First-principles data

Q: What does HSE06 hybrid DFT give for Hf on Al's site next to a vacancy of O in alpha-Al2O3 (R-3c) (charge 0, spin 1/2, about C1 symmetry, nucleus: O with 4 Al at 1.85 to 2.02 Å, 3.27 Å from the atom with the most spin)?
A: The PAW-sphere p spin population of the atom is 0.022 electrons.

Task: estimate the HSE06 hybrid DFT result for a substitutional Cr impurity at the Ti site in tetragonal SrTiO3 (No. 140) (charge +1, spin 1/2, about C1 symmetry, nucleus: O with 1 Cr at 1.75 Å, 1 Ti at 2.28 Å and 3 Sr at 2.63 to 2.82 Å, 1.75 Å from the atom with the most spin) (remark: some of the distortion may be the host's own).
Answer: PAW-sphere p spin population of the atom -0.074 electrons

Task: estimate the HSE06 hybrid DFT result for a pair made of a substitutional Ge impurity at the Si site and a substitutional C impurity at the Si site in β-Si3N4 (No. 176) (charge +1, spin 1/2, about C1 symmetry, nucleus: N with 2 Si at 1.72 to 1.73 Å, with the most spin).
Answer: PAW-sphere p spin population of the atom 0.509 electrons

Task: estimate the HSE06 hybrid DFT result for a substitutional Mn impurity at the La site in hexagonal La2O3 (No. 164) (charge 0, spin 2, about C1 symmetry, nucleus: O with 3 La at 2.28 to 2.34 Å, 3.15 Å from the atom with the most spin).
Answer: PAW-sphere p spin population of the atom 0.010 electrons

Q: What does HSE06 hybrid DFT give for a substitutional La impurity at the Hf site in ferroelectric orthorhombic HfO2 (charge 0, spin 1/2, about C1 symmetry, nucleus: O with 1 O at 2.08 Å and 4 Hf at 2.19 to 2.32 Å, 2.08 Å from the atom with the most spin) (remark: a lower, rearranged state exists; the electron may be partly the host's own)?
A: The PAW-sphere p spin population of the atom is 0.339 electrons.

Q: What does HSE06 hybrid DFT give for a pair made of a substitutional Ge impurity at the Y site and a substitutional Ca impurity at the Y site in bixbyite Y2O3 (charge +2, spin 1, on the Y site with 6 O at a mean 2.28 Å and the Y site with 6 O at a mean 2.28 Å, about C1 symmetry, nucleus: O with 4 Y at 2.20 to 2.36 Å, 2.76 Å from the atom with the most spin)?
A: The PAW-sphere p spin population of the atom is 0.059 electrons.

Q: What does HSE06 hybrid DFT give for a pair made of a substitutional Zn impurity at the Ga site and a substitutional Ti impurity at the Ga site in monoclinic Ga2O3 (charge +1, spin 1/2, on the Ga site with 4 O at a mean 1.84 Å and the Ga site with 6 O at a mean 2.00 Å, about C1 symmetry, nucleus: O with 2 Ga at 1.91 to 2.04 Å and 1 Zn at 1.99 Å, with the most spin)?
A: The PAW-sphere p spin population of the atom is 0.604 electrons.

Q: What does HSE06 hybrid DFT give for a substitutional N impurity at the O site in tetragonal ZrSiO4 (No. 141) (charge +2, spin 1/2, about C1 symmetry, nucleus: O with 1 N at 1.40 Å, 1 Si at 1.78 Å and 2 Zr at 2.45 to 2.53 Å, 1.4 Å from the atom with the most spin) (remark: a lower, rearranged state exists)?
A: The PAW-sphere p spin population of the atom is 0.049 electrons.